CdZn2S2Se (P6_3mc), (10-10) slab, 10.3 Å thick by r2SCAN => γ_surf 0.4 J m⁻²
ordered RbCl0.8I0.2 (C2/m), (100) slab, 20.5 Å thick by r2SCAN => γ_surf 0.3 J m⁻²
EuRu2As2 (I4/mmm), (101) slab, 11.6 Å thick by PET-OMat-S (machine-learned potential) => γ_surf 1.5 J m⁻²
Y3PdCu2 (P4/mmm), (110) slab, 4.9 Å thick by PBEsol => γ_surf 1.1 J m⁻²
MnFe7 (I4/mmm), (100) surface, 7.9 Å film by r2SCAN (remark: doubtful) => γ_surf 2.4 J m⁻²
Pb2STe (R3m), (11-20) surface, 10.6 Å film by MACE-MPA-0 (machine-learned potential) => γ_surf 0.2 J m⁻²
InTiF5 (Imm2), (010) slab, 8.9 Å thick by PET-MAD-S 1.6 (machine-learned potential) => γ_surf 0.0 J m⁻²
ordered Cs0.8K0.2Au (P4/mmm), (110) slab, 8.8 Å thick by HSE06 (remark: doubtful: it includes the strain energy of another functional's geometry) => γ_surf 0.1 J m⁻²
CrPtNi3 (C2/m), (010) slab, 3.6 Å thick by MACE-MPA-0 (machine-learned potential) => γ_surf 2.2 J m⁻²
SrMgPt2Sn (I-4m2), (100) surface, 6.5 Å film by PET-MAD-S 1.6 (machine-learned potential) => γ_surf 1.1 J m⁻²
V2MoAu (P4/mmm), (110) slab, 8.8 Å thick by PET-OMat-S (machine-learned potential) => γ_surf 1.9 J m⁻²
Ag5Cu4 (P31m), (10-10) surface, 16.5 Å film by HSE06 (remark: doubtful: it includes the strain energy of another functional's geometry) => γ_surf 1.0 J m⁻²
VW2Si6 (C222), (001) slab, 6.4 Å thick by PET-OMAD-S (machine-learned potential) => γ_surf 2.1 J m⁻²
Mg3RhAl3Si2 (P-62m), (10-10) slab, 5.8 Å thick by PET-MAD-S 1.6 (machine-learned potential) => γ_surf 1.2 J m⁻²
ScZrSnC (P-6m2), (11-20) surface, 6.7 Å film by PBEsol => γ_surf 1.9 J m⁻²
NaFeP (P4/nmm), (101) slab, 16.4 Å thick by PBEsol => γ_surf 1.3 J m⁻²
MgBe2Se3 (Cc), (010) slab, 5.8 Å thick by r2SCAN => γ_surf 0.6 J m⁻²
YRh2Sn (I4/mmm), (100) slab, 11.1 Å thick by r2SCAN => γ_surf 1.2 J m⁻²
FeCoGa (I4mm), (100) slab, 7.1 Å thick by PBEsol => γ_surf 2.4 J m⁻²
α-rhombohedral boron, (10-11) slab, 8.0 Å thick by PBEsol => γ_surf 2.5 J m⁻²
Y3RuAl3Sn2 (P-62m), (10-10) slab, 12.4 Å thick by r2SCAN => γ_surf 1.1 J m⁻²
B2 cesium hydride, (110) slab, 13.1 Å thick by PBEsol => γ_surf 0.2 J m⁻²
RaAs2O6 (P-31m), (10-11) slab, 10.4 Å thick by PBEsol (remark: doubtful: the cell isn't fully relaxed) => γ_surf 0.6 J m⁻²
TaW5Mo4 (P4/mmm), (110) slab, 8.9 Å thick by rev-vdW-DF2 (remark: doubtful: it includes the strain energy of another functional's geometry) => γ_surf 3.4 J m⁻²